Calculated properties

initially bare Ag(111), after adsorbing 1.2 H per nm², 0.86 nm² cell
functional: r2SCAN+rVV10
remark: from a provisional projection
mean H-Ag ICOHP (added H bonded to 3 Ag, in an fcc hollow): -1.18 eV
mean H-Ag bond order ICOBI (added H bonded to 3 Ag, in an fcc hollow): 0.17